Relaxed structures from a DFT study of a Si dangling bond (backed by three N) near the interface of Si3N4 on GaN(1-100)

They can include metastable forms and reference structures, such as a clean host or a free molecule. Learned potentials proposed many of the starting structures, and made any amorphous part.

A periodic cell (Ga160H35N300Si100, charge -1), relaxed in HSE06:
595
Lattice="12.7344 10.3688 0 -12.7344 10.3688 0 -0.7444 -0.0573 24.4299" pbc="T T T"
H 7.714 9.922 0.092
Ga -8.036 12.821 0.43
Ga -1.765 2.459 0.536
N 4.58 4.507 0.465
Ga -1.784 12.82 0.533
Ga 4.684 12.827 0.481
Ga -4.94 12.964 0.46
Ga 7.803 12.979 0.475
N 4.569 14.866 0.539
Ga 1.495 2.544 0.635
N 1.336 4.592 0.639
N -11.289 9.643 0.604
N 1.431 9.639 0.629
N -1.873 4.469 0.734
N -5.026 4.623 0.7
N -1.882 9.698 0.698
N 10.88 9.713 0.731
Ga 1.471 12.925 0.677
N -5.029 14.971 0.732
N 1.3 14.97 0.705
N -1.895 14.841 0.761
Ga -1.878 7.733 0.923
Ga 1.306 7.71 0.887
Ga -8.168 7.764 0.928
Ga 4.564 7.776 0.93
N -7.99 9.7 0.85
N 4.731 9.726 0.9
Ga -1.887 18.11 0.947
Ga 1.291 18.084 0.904
Ga -5.005 7.723 0.961
N -4.956 9.662 0.98
Ga 7.728 7.726 1.122
N 7.782 9.668 1.075
Ga 2.982 5.155 1.539
Ga -0.187 10.351 1.524
Ga 12.571 10.357 1.535
N -3.385 12.325 1.549
N -0.156 1.941 1.552
Ga -9.687 10.361 1.628
N -9.62 12.32 1.589
N -0.186 12.306 1.566
N 3.097 12.326 1.62
N 9.364 12.336 1.554
N -6.477 12.371 1.577
N 6.264 12.383 1.598
Ga 2.96 15.527 1.582
Ga -3.428 5.149 1.725
Ga 6.1 5.143 1.677
Ga -0.249 5.155 1.653
Ga -3.37 10.388 1.738
Ga 3.025 10.365 1.658
Ga -0.282 15.533 1.701
Ga 6.121 15.513 1.688
N -6.618 7.078 1.836
N -0.29 7.112 1.825
N 2.927 7.105 1.751
Ga -6.507 10.435 1.788
Ga 6.219 10.449 1.838
Ga 9.384 10.4 1.773
Ga -3.44 15.511 1.759
N 2.924 17.477 1.75
N -3.433 7.086 1.872
N 6.08 7.075 1.89
N -3.406 17.447 1.939
N -0.299 17.491 1.853
Ga -0.193 2.558 3.428
Ga 3.034 2.575 3.433
N 2.981 4.529 3.415
N -0.204 9.727 3.424
Ga -3.388 12.929 3.449
Ga -0.208 12.921 3.442
N 2.979 14.9 3.446
N -0.189 20.102 3.432
N -3.416 4.509 3.538
N -0.227 4.508 3.484
N -9.746 9.714 3.465
N 2.976 9.713 3.488
Ga -6.547 12.95 3.45
Ga 3.026 12.946 3.46
Ga 9.353 12.939 3.451
Ga 6.19 12.957 3.47
N -6.605 14.888 3.505
N -0.233 14.874 3.518
N 6.138 14.895 3.513
Ga 2.942 7.746 3.566
Ga -6.594 7.762 3.618
Ga -3.411 7.759 3.643
Ga -0.244 7.765 3.601
N -6.56 9.724 3.582
N -3.372 9.721 3.554
N 6.166 9.728 3.624
N 9.374 9.727 3.586
N -3.418 14.868 3.563
Ga -0.239 18.142 3.626
Ga 2.95 18.119 3.566
Ga 6.117 7.765 3.661
Ga 9.338 7.764 3.695
N -1.779 1.941 4.389
N 1.415 1.944 4.363
Ga -1.807 5.15 4.445
Ga 1.382 5.151 4.385
Ga 4.537 5.163 4.422
Ga -11.34 10.361 4.382
Ga -8.173 10.359 4.437
Ga -1.766 10.351 4.425
Ga 1.376 10.356 4.389
Ga 10.984 10.361 4.437
N -8.137 12.309 4.404
N -4.969 12.307 4.408
N -1.791 12.3 4.396
N 1.403 12.311 4.377
N 4.597 12.314 4.42
N 7.773 12.313 4.417
Ga 1.38 15.52 4.409
Ga 4.544 15.536 4.434
Ga -5.004 5.163 4.46
N -8.2 7.119 4.492
N -5.011 7.113 4.525
N -1.818 7.105 4.523
N 1.357 7.107 4.476
N 4.512 7.115 4.512
N 7.718 7.113 4.538
Ga -4.966 10.359 4.469
Ga 4.547 10.363 4.459
Ga 7.772 10.364 4.487
Ga -5.015 15.529 4.459
Ga -1.812 15.517 4.469
N 1.37 17.478 4.481
N -1.804 17.472 4.552
Ga 1.392 2.565 6.228
N 1.377 4.517 6.234
N -11.349 9.706 6.225
N 1.374 9.706 6.233
Ga 1.389 12.932 6.242
Ga -1.792 2.561 6.256
N -5.006 4.519 6.289
N -1.819 4.51 6.282
N 4.548 4.524 6.261
Ga -1.822 7.74 6.338
Ga 1.361 7.745 6.299
Ga -8.185 7.756 6.318
Ga -5.007 7.751 6.341
Ga 4.531 7.758 6.329
N -8.185 9.712 6.263
N -4.979 9.705 6.282
N -1.78 9.699 6.263
N 4.539 9.715 6.281
N 7.755 9.709 6.296
N 10.963 9.704 6.271
Ga -8.16 12.942 6.255
Ga -4.982 12.937 6.266
Ga -1.795 12.923 6.261
Ga 4.575 12.946 6.27
Ga 7.755 12.941 6.274
N -5.01 14.884 6.286
N -1.813 14.872 6.298
N 1.388 14.884 6.256
N 4.558 14.897 6.274
Ga 1.377 18.115 6.302
Ga 7.723 7.753 6.351
Ga -1.811 18.113 6.357
N -0.191 1.922 7.181
Ga -3.416 5.142 7.222
Ga -0.214 5.136 7.187
Ga 2.957 5.155 7.188
Ga 6.135 5.159 7.21
N -6.601 7.114 7.243
N -3.421 7.095 7.243
N -0.224 7.091 7.217
N 2.941 7.109 7.222
N 6.122 7.114 7.236
Ga -12.916 10.337 7.187
Ga -9.777 10.348 7.174
Ga -3.378 10.335 7.173
Ga -0.194 10.331 7.193
Ga 9.36 10.341 7.175
Ga -6.582 10.354 7.162
Ga 2.946 10.35 7.186
Ga 6.147 10.358 7.169
N -9.759 12.302 7.174
N -6.576 12.308 7.199
N -3.386 12.289 7.188
N -0.194 12.286 7.189
N 2.976 12.306 7.19
N 6.161 12.314 7.211
N 9.353 12.296 7.191
Ga -3.417 15.509 7.217
Ga -0.206 15.503 7.198
Ga 2.97 15.524 7.209
Ga 6.144 15.529 7.225
N -3.42 17.464 7.236
N -0.206 17.459 7.215
N 2.961 17.478 7.22
Ga -3.39 2.549 9.05
Ga -0.195 2.532 9.046
N -0.221 4.482 9.022
N 2.96 4.523 9.024
Ga -9.776 7.748 9.045
Ga -0.247 7.717 9.045
Ga 2.94 7.752 9.045
N -9.773 9.704 9.003
N -6.584 9.715 8.969
N -3.391 9.671 8.981
N -0.184 9.675 9.026
N 2.954 9.709 9.014
N 6.142 9.722 8.973
N 9.344 9.679 8.979
Ga -9.76 12.944 9.023
Ga -3.388 12.912 9.045
Ga 2.981 12.947 9.041
N -0.204 14.848 9.03
N -6.598 14.896 9.042
N -3.436 14.86 9.048
Ga -0.229 18.089 9.035
N -0.176 20.047 9.016
N -3.444 4.496 9.06
Ga -3.449 7.716 9.079
Ga -6.6 7.76 9.079
Ga 6.123 7.765 9.066
Ga -0.19 12.897 9.052
Ga -6.575 12.953 9.057
Ga 6.161 12.958 9.071
N 2.985 14.896 9.053
N 6.145 14.901 9.062
Ga -3.446 18.091 9.066
N -1.846 7.035 9.941
N 1.343 7.085 9.947
Ga -4.982 10.339 9.869
Ga -1.802 10.278 9.911
Ga 7.749 10.348 9.863
Ga 10.938 10.287 9.897
Ga -8.168 10.388 9.866
Ga 4.562 10.396 9.878
Ga -1.822 15.455 9.941
N -1.831 17.409 9.903
N 1.361 17.453 9.941
N -1.79 1.873 9.966
N 1.412 1.899 9.982
Ga -5.026 5.143 10.05
Ga -1.83 5.082 9.953
Ga 1.365 5.124 9.954
Ga 4.55 5.166 9.972
N -8.198 7.119 9.986
N -5.039 7.095 10.04
N 4.523 7.12 9.965
N 7.69 7.097 10.002
Ga -11.336 10.314 9.987
Ga 1.394 10.314 10
N -1.786 12.233 9.963
N -8.186 12.343 9.988
N -4.976 12.3 9.982
N 1.418 12.269 9.995
N 7.76 12.311 9.995
N 4.554 12.356 10.012
Ga -5.024 15.514 10.014
Ga 1.379 15.492 9.966
Ga 4.576 15.535 10.021
N -4.989 9.667 11.632
N 7.746 9.679 11.619
N -8.123 9.766 11.638
N 4.605 9.772 11.646
N -1.79 9.563 11.685
N 10.951 9.583 11.667
N -1.839 14.755 11.738
Ga -1.886 18.009 11.72
Ga 1.302 18.091 11.747
Ga -1.775 2.441 11.833
Ga 1.441 2.509 11.829
N -1.851 4.384 11.756
N 1.376 4.452 11.769
N 4.549 4.584 11.81
Ga -1.907 7.621 11.769
Ga 1.287 7.72 11.758
Ga -8.251 7.812 11.79
Ga 4.475 7.814 11.771
N -11.306 9.679 11.845
Ga -1.765 12.815 11.823
Ga -4.94 12.944 11.848
Ga 1.458 12.881 11.843
N 1.402 14.825 11.788
N -5.086 4.528 11.911
Ga -5.087 7.746 11.904
Ga 7.65 7.753 11.859
N 1.428 9.678 11.858
Ga 7.788 12.942 11.868
Ga -8.189 13.013 11.853
Ga 4.563 13.022 11.884
N -5.08 14.894 11.86
N 4.605 14.972 11.885
Ga -6.515 10.407 12.548
N -0.309 6.946 12.643
Ga -3.384 10.114 12.609
Ga 9.353 10.129 12.594
Ga 6.224 10.382 12.563
N -6.573 12.328 12.632
N -0.295 17.319 12.604
N -0.113 1.838 12.748
Ga -0.25 4.944 12.712
N 2.848 7.075 12.691
Ga -12.97 10.233 12.74
Ga -0.235 10.234 12.747
N 6.167 12.309 12.659
Ga -0.249 15.317 12.706
N -3.443 17.304 12.658
N 2.852 17.458 12.711
Ga -3.416 4.928 12.806
Ga 2.918 5.138 12.75
N -3.47 6.912 12.771
Ga -9.607 10.315 12.756
Ga 3.134 10.312 12.782
N -3.353 12.063 12.765
N 9.369 12.083 12.798
N -0.099 12.209 12.751
Ga -3.422 15.315 12.777
Ga 2.938 15.525 12.766
Ga 6.064 5.261 12.897
N -6.738 7.356 12.939
N 6.002 7.352 12.878
Ga -6.622 5.287 13.05
N -9.724 12.271 12.958
N 3.03 12.283 12.989
H -6.58 12.533 13.631
H 6.162 12.49 13.663
N 3.846 9.124 14.134
N -8.899 9.152 14.133
N 8.951 9.16 14.147
H -0.765 9.836 14.133
H -0.789 20.232 14.124
Si 2.675 7.937 14.227
Si -10.077 7.974 14.237
N -3.795 9.162 14.188
Si -0.306 7.41 14.311
Si 5.458 8.499 14.349
N -3.378 14.186 14.328
Si -0.303 17.776 14.27
Si -3.461 17.867 14.34
N -3.47 3.84 14.389
N -0.345 4.025 14.35
N 3.076 4.309 14.4
Si -3.467 7.513 14.448
Si -7.288 8.544 14.356
N 6.379 9.914 14.387
N -6.369 9.957 14.371
N -0.336 14.409 14.351
N 3.174 14.709 14.416
Si -0.13 2.363 14.458
Si -3.133 12.507 14.486
Si 9.559 12.518 14.532
Si -0.108 12.753 14.458
N 1.065 8.418 14.622
Si -9.866 12.996 14.634
N 1.042 18.816 14.603
Si 2.906 13.029 14.657
N -6.847 15.269 14.738
N -1.867 17.846 14.899
N -1.865 7.503 14.971
N 6.011 15.359 14.999
N -1.585 1.749 15.126
N -1.552 12.108 15.113
Si -4.857 10.022 15.18
Si 7.897 9.964 15.194
N -4.338 16.591 15.206
N 1.365 2.105 15.386
N 0.26 6.273 15.438
N 1.392 12.538 15.394
N 0.292 16.645 15.386
Si 4.42 4.386 15.47
N -4.325 6.292 15.497
Si 4.471 14.785 15.534
H -1.533 11.198 15.554
H 11.166 11.207 15.566
N -4.119 11.558 15.613
N 2.874 7.078 15.671
N 5.591 7.464 15.697
N 8.583 11.524 15.662
N 2.846 17.534 15.715
Si -0.389 4.805 15.849
Si 6.73 6.069 15.755
N -7.179 7.565 15.754
N -8.505 12.982 15.768
N 4.26 13.021 15.822
Si -3.568 15.017 15.783
Si -0.389 15.206 15.848
Si -3.585 4.638 15.877
H -1.838 17.583 15.875
Si -5.987 6.301 16.038
H -1.805 7.264 15.952
Si 1.282 7.409 16.098
Si 1.232 17.818 16.096
N -1.985 4.833 16.522
H 6.95 8.367 16.531
N 7.791 8.941 16.534
N -5.048 9.024 16.54
H 7.292 13.848 16.494
N -1.986 15.299 16.497
Si -8.558 7.111 16.698
Si 4.206 7.051 16.674
H -6.028 8.799 16.678
N 2.195 10.503 16.849
N -4.407 13.89 16.843
N -4.509 3.494 16.899
N -10.577 10.438 16.901
N 4.26 5.308 16.988
N 4.253 15.739 16.991
Si 1.592 1.73 17.134
H 1.554 4.853 17.121
Si 1.594 12.147 17.14
H 1.572 15.207 17.083
N 0.617 4.478 17.223
N 0.626 14.869 17.219
Si -4.107 12.237 17.268
Si 8.598 12.17 17.33
Si -8.316 12.565 17.43
H -5.005 14.487 17.416
N -5.846 16.081 17.362
Si 4.404 12.617 17.492
N 0.801 8.017 17.573
H -2.85 9.776 17.601
N 0.672 18.364 17.562
Si 1.01 9.737 17.808
N -6.136 6.257 17.897
Si -11.778 9.691 17.861
N -0.714 9.937 17.931
N -0.772 20.309 17.946
N 3.773 8.128 17.999
Si -4.229 9.467 17.952
N -8.003 10.918 18.001
Si 5.59 5.004 18.061
Si -1.878 5.324 18.131
N -8.918 8.088 18.085
Si 8.35 9.296 18.068
H 9.785 9.536 18.104
Si -9.366 9.819 18.092
Si 3.395 9.865 18.054
N 4.742 10.986 18.068
N -9.892 12.867 18.105
N 2.824 12.91 18.144
Si -1.973 15.73 18.13
N -7.074 13.534 18.194
N 5.61 13.664 18.25
N 0.209 1.979 18.262
N -2.695 2.073 18.31
N -1.81 7.017 18.334
N 7.64 10.922 18.347
N -5.038 11.027 18.291
N -2.654 12.432 18.299
N 0.213 12.376 18.273
Si 5.362 15.462 18.256
N -2.019 17.435 18.357
Si -0.644 8.212 18.491
Si -0.782 18.579 18.478
Si -1.267 1.044 18.72
Si 0.357 3.679 18.713
Si -1.251 11.402 18.714
Si 0.338 14.085 18.713
H 2.324 16.545 18.861
N -3.408 5.125 18.982
N 8.047 7.856 19.014
N -4.283 8.066 18.958
Si -6.577 10.649 19.01
N -3.468 15.435 19.013
Si 6.112 10.606 19.117
N -1.177 4.183 19.231
N -10.71 9.809 19.229
N 2.043 9.924 19.183
N -1.197 14.606 19.209
Si 3.084 7.053 19.293
Si -5.887 7.511 19.277
Si -2.791 3.503 19.418
Si -3.2 6.837 19.392
N -6.703 9.008 19.412
Si -2.785 13.847 19.407
Si -3.424 17.147 19.401
Si 3.403 17.363 19.41
N 5.5 5.949 19.602
N 5.783 9.012 19.623
Si 6.499 7.471 19.723
N 4.762 16.238 19.712
Si 2.792 2.959 19.798
N 1.56 4.181 19.871
H -5.216 4.35 19.899
Si -6.965 13.154 19.885
Si 5.789 13.15 19.922
Si 2.739 13.278 19.862
N 1.538 14.554 19.918
H -5.233 14.723 19.952
N -0.132 8.415 20.093
H -7.407 8.927 20.139
N -0.214 18.728 20.079
H 4.954 9.044 20.216
N -1.695 10.829 20.376
N 11.074 10.87 20.396
N -8.406 13.856 20.392
Si -11.302 8.889 20.511
Si 1.48 9.068 20.522
N -6.819 11.558 20.503
N 4.302 13.667 20.494
N 5.983 11.569 20.568
N -5.764 14.156 20.61
N 6.98 14.195 20.59
N -9.945 7.82 20.806
N 2.838 8.044 20.779
H -0.613 3.357 20.934
N -10.548 12.224 20.944
N -3.25 2.842 20.968
Si 4.994 4.964 21.016
N -2.756 6.899 21.01
N -5.851 7.234 21.007
N 2.14 12.211 21.035
N -3.274 13.197 20.956
H -0.664 13.733 20.956
N -2.952 17.284 21.024
Si 4.764 15.188 21.115
H -2.029 6.21 21.214
Si -0.868 9.525 21.184
H -9.968 11.451 21.224
H -2.199 16.612 21.196
Si -0.882 19.887 21.175
H -5.747 6.275 21.298
Si 1.873 5.08 21.35
N 6.822 7.335 21.364
H 2.861 11.66 21.483
N -0.63 12.911 21.547
Si 1.736 15.364 21.468
Si -2.054 1.746 21.593
N -0.572 2.581 21.588
H 7.295 6.465 21.564
Si -2.105 12.081 21.566
N 3.492 5.484 21.698
N -12.054 9.759 21.811
N 0.673 9.862 21.825
Si -4.692 3.241 21.891
Si -4.704 13.598 21.899
N 3.34 15.597 21.888
Si 1.057 2.38 22.114
Si 0.956 12.707 22.162
N 1.222 6.432 22.293
Si -6.853 11.39 22.295
Si 2.68 7.495 22.428
Si -2.954 7.836 22.388
Si -5.794 8.277 22.442
Si 5.876 11.427 22.357
N 1.156 16.773 22.369
Si -3.021 18.231 22.42
H -1.104 3.938 22.452
N -1.755 9.06 22.544
H -1.175 14.302 22.467
Si 2.618 17.829 22.502
N -1.799 19.438 22.518
N 1.385 3.99 22.585
Si 6.918 8.358 22.708
N -4.217 9.041 22.651
N -6.987 9.599 22.672
N 1.202 14.308 22.668
N 5.584 15.238 22.68
N -7.108 15.268 22.679
N -1.219 4.881 22.849
N 8.501 9.094 22.808
N 5.741 9.666 22.822
N -4.263 4.617 22.857
N -5.61 12.466 22.919
N 7.13 12.501 22.939
N -4.29 14.989 22.876
N -1.286 15.239 22.868
N -10.036 9.198 23.092
N 2.69 9.231 23.132
N -2.582 11.694 23.209
N 10.195 11.713 23.228
N -8.295 11.636 23.306
N 4.4 11.692 23.331
Si 0.421 5.221 23.353
Si 4.109 5.364 23.352
Si -2.895 10.026 23.394
Si -11.497 10.109 23.363
Si 1.221 10.117 23.398
Si 9.86 10.051 23.436
Si 0.326 15.582 23.434
Si 4.079 15.68 23.435
N 1.091 1.428 23.524
Si -5.725 5.343 23.518
Si -8.542 9.935 23.528
Si -2.738 5.168 23.561
N -5.833 7.04 23.647
Si 4.16 9.988 23.59
N 1.029 11.795 23.586
Si -2.783 15.544 23.59
Si -5.73 15.732 23.582
N -2.835 6.826 23.729
N -8.986 6.943 23.677
N 3.758 6.98 23.67
N -2.849 17.207 23.749
N 6.913 7.05 23.834
H 0.093 6.858 24.034
H 0.006 17.214 24.083
H -5.757 9.861 24.425
